DFT results

According to DFT-PBE, Hf₅N₅O₂ [C2/m] (+1.6% biaxial strain in (001), no Poisson relaxation) has a mean nearest-neighbour distance of 2.192 Å, a minimum distance from Hf to its nearest neighbors of 2.126 Å and a distance from Hf to its farthest first-shell neighbor of 2.384 Å. According to DFT-r2SCAN, YTiFe₄ [F-43m] (lattice parameters set to YHfFe₄ values) (remark: doubtful) has a density of states N(E) averaged over approximately E_F ± 0.2 eV of 0.367 states/eV per atom, a spin polarisation of the electronic states near the Fermi level of -28.71 % and a max. atomic spin moment m_s of 2.467 μB. At the DFT-PBE level, sinoite (Si₂N₂O) (-2% [100] uniaxial strain) (remark: without LO-TO splitting) shows a highest optical phonon frequency at Γ of 1069 cm^-1. According to PBEsol+SOC, Ge₅Sn₇ [P3m1] (remark: doubtful: it includes the strain energy of another functional's geometry) has a ΔE_f of 0.09 eV/atom.